crystal; space group; case; functional; remark; result
galena (PbS); Fm-3m, #225; Bi-on-Pb substitution; DD-RSH-CAM; -; "Bi–S nearest-neighbour bond length for charge +1 2.81 angstrom; bismuth displacement from the lattice site in the +1 charge state 0.01 angstrom"
surface step MoOCl4* + Al* → MoOCl3* + AlCl* on an Mo(110) slab carrying 14.3 preadsorbed Al atoms per nm²; -; 1.12 nm² surface supercell; harmonic transition-state theory on optB88-vdW//rev-vdW-DF2; "the same calculation in rev-vdW-DF2 missed its lab check on clean surfaces' barriers; it may split as it lands; only an estimate, as no saddle converged; may be too fast, as any rise to the separated fragments isn't counted"; "log10 of the forward rate constant in s⁻¹ at 200 °C, per site at unit coverages 6.0; log10 of the forward rate constant in s⁻¹ at 300 °C, per site at unit coverages 7.3; log10 of the forward rate constant in s⁻¹ at 400 °C, per site at unit coverages 8.2"
amorphous In-Ga-Zn oxide (In:Ga:Zn = 3:1:1); -; "Zn atom (with a share of the trapped electrons; neighbours O at 1.91, 1.97 and 2.05 Å; nearest metal In at 2.52 Å; 4.36 Å from the defect) at interstitial H (charge -1; as a hydroxyl; nearest metals In at 2.4 Å, In at 2.7 Å, In at 2.7 Å, In at 3.0 Å and Ga at 3.2 Å)"; HSE06 ΔSCF on r2SCAN geometries; "not checked against measurements; a learned potential made the glass; the structure isn't a minimum in HSE06; it may ionize in a larger cell; metals trap two of the electrons, and in HSE06 such forms are almost never as stable as charge +1; without the cell's charged background, about 0.2 eV higher per unit of positive charge"; Zn 2p core-level shift (CLS) from the mean Zn binding energy in the pristine film -0.44 eV
reaction Ru(tmm)(CO)2* → Ru(tmm)(CO)* + CO* on Al/Ru-terminated RuAl(110); -; tmm: trimethylenemethane; harmonic transition-state theory on optB88-vdW//rev-vdW-DF2; the same calculation in rev-vdW-DF2 missed its lab check on barriers; "lg(k_fwd/s⁻¹) at 200 °C 10.6; lg(k_fwd/s⁻¹) at 300 °C 11.0; lg(k_fwd/s⁻¹) at 400 °C 11.3; log₁₀(k_−1/s⁻¹), reverse step, per site with θ = 1 for each reacting adsorbate, T = 300 °C 6.5"
a single Mg adatom at a close-packed step of Au(100); -; -; r2SCAN+rVV10; -; step-foot site energy referenced to the terrace -0.268 eV
Au at an Zr site in a-Ru50Zr50; -; arithmetic mean over sites; PBEsol on r2SCAN geometries; "not checked against measurements; a learned potential made the glass; only 1 site gave a value"; substitution energy relative to bulk Au and bulk Zr 1.08 eV
Si; -; Na at an interstitial site next to a substitutional Pt atom, charge 0, spin 1/2, about C1 symmetry, nucleus: Si with 4 Si at 2.35 to 2.36 Å, 5.93 Å from the atom with the most spin; HSE06; "the ground state is unsure; the isotropic part lacks core polarization"; "²⁹Si HFC Axx (principal value of smallest magnitude) -17.5 MHz; ²⁹Si A-tensor principal component of second-largest magnitude -18.1 MHz; ²⁹Si principal hyperfine coupling constant of largest magnitude -29.1 MHz"
H3PO4-induced Ti–O bond scission in Ti(OSiH3)2(OH)-OSiH3 (a cluster representing titanium silicate) in water; -; extra explicit H2O: 3, etchant: 1 mol/L, path: alternative to lowest found, mechanism: metal binds incoming group first; ωB97M-V/SMD//B3LYP-D4; "this method missed its lab check; rough, as a constrained structure stands in for a saddle; the metal has fewer neighbors than in many solids, so may react far more easily than its film; the metal may hold too few waters; ωB97M-V's barriers on metals are below measured ones; forms with a further bridge, which can be much lower, were left out"; Gibbs free energy barrier at 25 °C (largest rise from the reactants or any preceding minimum) 53.0 kJ mol⁻¹
wurtzite Al0.75Sc0.25N with compensating vacancies on 2.08% of the cation sites and compensating vacancies on 2.08% of the N sites; -; stress-free, one quasi-random Al35Sc12N47 cell; r2SCAN+rVV10; -; average AIM (Bader) charge of Sc 1.89 e
single hydrogen atom at an oxygen vacancy site in amorphous In-W-Zn oxide, cation ratio In:W:Zn = 3:1:2; -; averaged across sites; HSE06 + transition-state theory with r2SCAN prefactors; "a learned potential made the glass; not checked against measurements"; "log₁₀ Γ (Γ in s⁻¹), minimum-barrier hop from metal-bonded H to hydroxyl, charge +1, T = 100 °C -0.2; log₁₀ Γ (Γ in s⁻¹), minimum-barrier hop from metal-bonded H to hydroxyl, charge +1, T = 250 °C 3.5; log₁₀ Γ (Γ in s⁻¹), minimum-barrier hop from metal-bonded H to hydroxyl, charge +1, T = 400 °C 5.7"
Si dangling bond (backed by three O) with Sb in place of the Si near the interface of SiO2 on Si0.5Ge0.5(001) strained to Si; -; d_int = 3.2 Å (in a-SiO2, from interface #2); r2SCAN; "one site in one model; not checked against measurements"; passivation reaction energy (negative if exothermic) exchanging atoms with rhombohedral Sb and Si (Fermi level at mid-gap of Si0.5Ge0.5) 1.49 eV
ZnTe (zinc telluride); -; Al-on-Zn substitution next to an Al-on-Zn substitution, ground-state structure at each charge state q; DD-r2SCAN; "the pair may not be bound; not checked against measurements"; "minimum principal component of the elastic dipole tensor, charge state +2, Fermi level at the valence band maximum (positive for expansion) 4.7 eV; median eigenvalue of Pij for q = +2 and EF = Ev (positive = lattice expansion) 4.9 eV; highest principal component of the elastic dipole tensor, P_max (charge state +2, Fermi level at the valence band maximum, positive for expansion of the host) 4.9 eV"
monoclinic HfO2; P21/c, #14; Ta-on-Hf substitution next to a Mg-on-Hf substitution, charge -2, spin 1/2, about C1 symmetry, nucleus: O with 1 Ta at 1.98 Å, 1 Hf at 2.00 Å and 1 Mg at 2.04 Å, 1.98 Å from the atom with the most spin; HSE06; -; "smallest-magnitude principal value of the ¹⁷O hyperfine tensor -0.89 MHz; intermediate-magnitude principal value of the ¹⁷O hyperfine tensor 3.29 MHz; largest-magnitude principal value of the ¹⁷O hyperfine tensor 5.89 MHz; core-polarisation term of the isotropic ¹⁷O HFCC -0.94 MHz"
rock salt-type AlN:Be,Ge (8.33% Be, 8.33% Ge, relative to all cations); -; fully relaxed, single Al40Be4Ge4N48 SQS; PBEsol; the same calculation in HSE06 missed its lab check; theoretical bandgap (counting any defect levels) 2.78 eV
zircon-type HfSiO4; -; Zn at an interstitial site, in the lowest-energy configuration along its migration path; PBEsol; not checked against measurements; defect relaxation volume for q = 0 12.2 Å3
gaseous ZnH(NEtMe); -; name: (ethylmethylamido)hydridozinc; G0W0@ωB97X-D3(BJ)//ωB97X-D3(BJ); not checked against measurements; "EB of occupied level 8 (numbered from the HOMO, degenerate levels grouped) 15.0 eV; EB of occupied level 9 (numbered from the HOMO, degenerate levels grouped) 15.4 eV; EB of occupied level 10 (numbered from the HOMO, degenerate levels grouped) 15.8 eV; EB of occupied level 11 (numbered from the HOMO, degenerate levels grouped) 17.0 eV; EB of occupied level 12 (numbered from the HOMO, degenerate levels grouped) 17.0 eV; EB of occupied level 13 (numbered from the HOMO, degenerate levels grouped) 19.5 eV"
4H-SiC; P63mc, #186; Ti-on-Si substitution next to a P-on-Si substitution, 4H polytype, charge 0, spin 1/2, on the quasi-cubic site of Si and the quasi-cubic site of Si, about C1 symmetry, nucleus: Si with 4 C at 1.84 to 1.90 Å, 3.19 Å from the atom with the most spin; DD-PBE0 on HSE06 geometries; -; site spin magnetisation (Voronoi-cell integration) 0.011 electrons
wurtzite AlN; P63mc; Hf on Al's site next to Hf on Al's site, charge +1, spin 1/2, about Cs symmetry, nucleus: Al with 4 N at 1.86 to 1.90 Å, 3.15 Å from the atom with the most spin, mean of 2 alike; DD-PBE0 on HSE06 geometries; the isotropic part lacks core polarization; "isotropic ²⁷Al HFCC 16.0 MHz; ²⁷Al dipolar hyperfine coupling b (A∥ = a_iso + 2b) 0.88 MHz"
bare (110)-oriented NiAl surface; -; ordered monolayer of the carboxylic acid C7HF5O2 (R-COOH → RCOO* + ½ H2, R = pentafluorophenyl), packing density 2.89 molecules/nm², 1 per supercell; BEEF-vdW on rev-vdW-DF2 geometries; not checked against measurements; "per-molecule reaction energy ΔEr (from the uncoated surface and gaseous reactant, ΔEr < 0 favorable) -1.69 eV; substrate workfunction (WF) before SAM deposition 4.91 eV"
(100) facet of HfF4; -; ligand transfer F* + HI → I* + HF, which hands I to a top Hf atom (originally bonded to 6 F), surface unit cell of 1.52 nm²; HSE06-D3(BJ)//r2SCAN+rVV10; "r2SCAN+rVV10 missed its lab check on barriers; a lower path may exist"; "ΔE‡ relative to the adsorbed state 0.72 eV; ETS − E_separated reactants 0.09 eV; barrier for the reverse step, starting from the adsorbed products 0.26 eV; max_(i<j) (Ej − Ei) along the reaction path, including desorption 0.84 eV"
the reaction H2* → 2 H* on Si-terminated tetragonal WSi2(112) precovered with 9.6 N per nm²; -; 1.24 nm² cell; harmonic transition-state theory on r2SCAN+rVV10//rev-vdW-DF2; "the same calculation in rev-vdW-DF2 missed its lab check on clean surfaces' barriers; the surface itself rearranges; the layer has a lower arrangement that the search missed; counts from the reactant's rearranged layer; the top may be too high, as its layer is in a higher form than the reactant's; may include a further rebuilding of the surface"; log₁₀(k_−1/s⁻¹), reverse step, per site with θ = 1 for each reacting adsorbate, T = 300 °C -20.0
bare tetragonal W2N(001), of the β-Mo2N type; -; ordered monolayer of the thiol C4H10S (R-SH → RS* + ½ H2, R = butyl), packing density 3.64 molecules/nm², 2 per supercell; r2SCAN+rVV10 on rev-vdW-DF2 geometries; not checked against measurements; substrate workfunction (WF) before SAM deposition 3.92 eV
platinum adatom on niobium (110); -; -; transition-state theory on RPBE with r2SCAN+rVV10's prefactor; the same calculation in r2SCAN+rVV10 missed its lab check on barriers; "hopping rate per path in the easiest direction at 25 °C 1500 s⁻¹; hopping rate per path in the easiest direction at 100 °C 91000 s⁻¹; hopping rate per path in the easiest direction at 250 °C 9.6e+06 s⁻¹; hopping rate per path in the easiest direction at 400 °C 1.3e+08 s⁻¹"
hexagonal La2O3; P-3m1, #164; Co-on-La substitution, charge +1, spin 5/2, about C3v symmetry, nucleus: La with 7 O at 2.36 to 2.67 Å, 3.99 Å from the atom with the most spin, mean of 6 alike; r2SCAN on HSE06 geometries; -; site spin magnetisation (Voronoi-cell integration) 0.005 electrons
amorphous Ga-Zn oxide (Ga:Zn = 5:1); -; O atom (bonded to 3 Ga at 1.86 to 1.90 Å), defect-free, quenched sample 5; r2SCAN; "such values missed their lab check; a learned potential made the glass"; "¹⁷O quadrupolar coupling constant C_Q 6.23 MHz; EFG asymmetry parameter η 0.33"
NiCp2 adsorbed on Ni/Si-terminated NiSi(111) precovered with 5.2 CH3 per nm²; -; 1.54 nm² surface supercell; RPBE//rev-vdW-DF2; the same calculation in rev-vdW-DF2 missed its lab check on clean surfaces; "E_ads (negative if bound) 1.27 eV; E_ads − E_ads(clean surface), positive if weaker 1.94 eV"
In(OH)2(H2O)–PH2 + H3O⁺(aq) (In–P acid hydrolysis, InP cluster model); -; 1 M etchant, +3 explicit H2O, hydrolytic cleavage; ωB97M-V/C-PCM//B3LYP-D4; "this method missed its lab check; the change with temperature is unreliable; the metal has fewer neighbors than in many solids, so may react far more easily than its film; the metal may hold too few waters; ωB97M-V's barriers on metals are below measured ones"; "log10 of the Eyring rate constant per bond (s⁻¹) at 80 °C and 1 M etchant -0.3; log10 of the Eyring rate constant per bond (s⁻¹) at 160 °C and 1 M etchant 2.3"
GaSb; F-43m; Cd on Ga's site at the Ga core of the 30° Shockley partial, Burgers vector 1/6⟨112⟩, line along ⟨110⟩, glide plane (111), core structure: glide set, with its core atoms paired along the line, one defect per 17.3 Å of line; HSE06 on r2SCAN geometries; "the same calculation in r2SCAN missed its lab check in Si; includes the potential of a charged line, which depends on the cell; an electronic state is unsure"; defect–dislocation binding energy for q = -1, positive for attraction 0.18 eV
amorphous-phase Ga2O3; -; "O atom (bonded to 3 Ga; 2.63 Å from the defect) at an O vacancy (charge +2; the missing O was bonded to 3 Ga; nearest metals Ga at 2.0 Å, Ga at 2.2 Å, Ga at 2.6 Å, Ga at 3.1 Å and Ga at 3.4 Å)"; r2SCAN; "not checked against measurements; a learned potential made the glass; without the cell's charged background, about 0.2 eV higher per unit of positive charge; with the core hole its sign may differ"; "ΔEB(O 1s, initial state) with respect to the pristine-film O average 1.01 eV; O 1s binding energy shift in the initial-state approximation, relative to the same atom without the defect 0.95 eV"
reaction Al(CH3CH(CH2)CH3)I2* → Al(CH3CH(CH2)CH3)I* + I* on Al/Cu-terminated η2-CuAl(001) (axes b < c < a); -; -; harmonic transition-state theory on rev-vdW-DF2; "this method missed its lab check on barriers; no saddle was found on the path"; "lg(k_fwd/s⁻¹) at 200 °C 9.6; lg(k_fwd/s⁻¹) at 300 °C 10.4; lg(k_fwd/s⁻¹) at 400 °C 11.0; log₁₀(k_−1/s⁻¹), reverse step, per site with θ = 1 for each reacting adsorbate, T = 300 °C 11.8; log10 of the reactive sticking probability at 300 °C 0.0"
oxygen interstitial near the heterointerface of an amorphous HfO2 film on amorphous InGaZn4O7; -; 2.4 Å into amorphous HfO2 from interface 1, bonded to 3 Hf + 1 O at charge +2 and to 4 Hf at charge -2, EF at the VBM of amorphous InGaZn4O7, relative to O2 molecules; HSE06; "one site in one model; the defect moves or rebonds away from this site; not checked against measurements"; "E_f (q = +2) -1.75 eV; E_f (q = 0) 0.60 eV"
GaAs; F-43m; interstitial F at the As core of the perfect 60° dislocation, Burgers vector 1/2⟨110⟩, line along ⟨110⟩, glide plane (111), core structure: glide set, with a 5/7 ring and a single period, one defect per 16.0 Å of line; r2SCAN; "this method missed its lab check in Si; includes the potential of a charged line, which depends on the cell"; "defect–dislocation binding energy at EF = EV + 0.16 eV, positive for attraction 1.38 eV; defect–dislocation binding energy at EF = EV + 0.72 eV, positive for attraction 0.51 eV"